When arsenic on the sulfur site (AsS) in UPS in P4/nmm, no. 129 (1 out of 8) is calculated with MS-B86bl, the density of states within about 0.4 eV of the Fermi energy is 1.484 states/eV per atom, the spin polarization around the Fermi energy is 70.64 %, the total spin moment ms of the cell is 15.91 μ_B and the maximum spin magnetic moment on a single atom is 2.005 μ_B. When Hf3O in P6322 is calculated with SG4, the density of states within about 0.4 eV of the Fermi energy is 0.552 states/eV per atom. We ran HISS on a neutral missing platinum atom (VPt) (site 4 of 4) in ZnPt9Sc2 in P4/mmm, no. 123 (24-atom supercell) and found that its density of states within about 0.4 eV of the Fermi energy is 0.489 states/eV per atom. We ran HSE06 hybrid DFT on Hf3Zr3Zn2O2 in Cm and found that its density of states within about 0.4 eV of the Fermi energy is 0.436 states/eV per atom and its ΔH_mix relative to Zr3ZnO (Cmcm) and Hf3ZnO (Cmcm) is -1.449 meV per atom. We ran r²SCAN+rVV10 on a neutral missing aluminum atom (VAl) (site 4 of 5) in Al8CoTi3 in P2/m, no. 10 (24-atom supercell) and found that its density of states within about 0.4 eV of the Fermi energy is 0.556 states/eV per atom. We ran DFT (PBEsol) on a neutral interstitial hydrogen atom (H(i)) in Pt2Ru in I4/mmm, no. 139 (27-atom supercell) and found that its density of states within about 0.4 eV of the Fermi energy is 1.291 states/eV per atom. We ran DFT (PBEsol) on a neutral antimony antisite on the bismuth site (SbBi) in Bi2Pd6Sr3Sb in P-3m1, no. 164 (36-atom supercell) and found that its density of states within about 0.4 eV of the Fermi energy is 0.326 states/eV per atom. When 1T-ZrTe2 in P-3m1 is calculated with r²SCAN+rVV10, the density of states within about 0.4 eV of the Fermi energy is 0.260 states/eV per atom.